Simulation summary

initially bare Si0.5Ge0.5(100), with buckled dimers (p(2×2)), after adsorbing 16.3 F per nm², reaction 1/2 F2(g) → F(surface), 1.23 nm² cell by RPA@PBEsol//r²SCAN+rVV10 (remark: r2SCAN+rVV10 missed its lab check on metals; a rebuilt layer, which a real surface needn't reach; one random arrangement of the alloy) → avg. reaction energy, zero to current coverage -4.16 eV
GaAs(110) (clean surface), Hf atom (in C6H18HfN3; bonded to 3 N, and to 2 As of the surface) of the adsorbed product of the step Hf(NMe2)4 → Hf(NMe2)3* + NMe2*, θ = 0.74 nm⁻² by HSE06 ΔSCF on r²SCAN+rVV10 geometries (remark: its lab check passed, but had no case like this; its calibration, in a metal, may not carry over; the product may have lower forms; less sure, as electrons probably drifted into a level that the hole pulls down; less sure for a transition metal in a compound) → Hf 4f7/2 BE (vs. E_vac of the adsorbate-free surface, one-point calibration to experiment) 20.86 eV